DFT results

compound; symmetry; system; theory; remark; result
monoclinic RhAgRu6; P2/m; -; MACE-MPA-0 (machine-learned potential); -; softest optical mode frequency at q = 0 (negative if unstable) 51.14 cm-1
tetragonal Cd5S4Te; I-4; -; Stillinger-Weber (force field); -; softest optical mode frequency at q = 0 (negative if unstable) 102.2 cm-1
rhombohedral VSiC2; R3m; -; PET-OMat-S (machine-learned potential); -; softest optical mode frequency at q = 0 (negative if unstable) 164.3 cm-1
cubic Cs2LiRhF6; Fm-3m; -; DFT (PBEsol); -; "softest optical mode frequency at q = 0 (negative if unstable) -72.19 cm-1; average high-frequency dielectric constant 2.768; orientationally averaged refractive index in the long-wavelength limit 1.664; extraordinary minus ordinary refractive index 0.000"
monoclinic ZrPdNi2Si4; Pm; -; SevenNet-l3i5 (machine-learned potential); -; softest optical mode frequency at q = 0 (negative if unstable) 94.30 cm-1
orthorhombic MgCdGe2O4; Pmm2; -; rev-vdW-DF2; -; "softest optical mode frequency at q = 0 (negative if unstable) -220.8 cm-1; optical absorption threshold at 10 per micron 1.266 eV; optical reflectivity at a wavelength of 589 nm 26.79 %; index of refraction at 589 nm 1.976; Im(ñ) at 589 nm 1.393; index of refraction at 193 nm 1.745"
CaBeSbH; P3m1; -; DFT (PBEsol); -; "softest optical mode frequency at q = 0 (negative if unstable) 156.2 cm-1; average high-frequency dielectric constant 10.65; orientationally averaged refractive index in the long-wavelength limit 3.264"
monoclinic InSbS2; C2/m; -; PET-OMat-S (machine-learned potential); -; softest optical mode frequency at q = 0 (negative if unstable) -34.45 cm-1
hexagonal YAgPb; P6_3/mmc; -; SevenNet-0 (machine-learned potential); doubtful: it relaxed to a cell whose proportions differ from the given one's by over 8%; softest optical mode frequency at q = 0 (negative if unstable) -51.94 cm-1
rhombohedral NaInSe2; R-3m; in the unit cell of NaInS2; DFT (PBEsol); -; "softest optical mode frequency at q = 0 (negative if unstable) 119.0 cm-1; average high-frequency dielectric constant 7.535; orientationally averaged refractive index in the long-wavelength limit 2.745"
hexagonal CoCuSb3; P6_3mc; -; MACE-MPA-0 (machine-learned potential); -; softest optical mode frequency at q = 0 (negative if unstable) 38.76 cm-1
rhombohedral CoLa2MnO6; -; -; MACE-MPA-0 (machine-learned potential); -; softest optical mode frequency at q = 0 (negative if unstable) 24.68 cm-1